Simulation summary

diffusion of the interstitial B along the (011) twin boundary in MnP-type NiSi / DFT-r2SCAN (remark: not checked against measurements) / defect formation energy at the boundary minus that of the same defect in bulk NiSi -0.50 eV